Calculated properties

Zn4SeS3 (space group P-43m), H on S's site, an ordered alloy; DFT (r2SCAN); Bader charge of the H atom (defect charge +1) -0.45 e; Bader charge of the H atom (defect charge -1) -0.45 e